- diffusion of the Ti self-interstitial along the (101) twin boundary in C54 TiSi2, with a the shortest axis and c the longest: RPBE (remark: not checked against measurements) segregation energy relative to the same defect in bulk TiSi2 (negative = favourable) -0.01 eV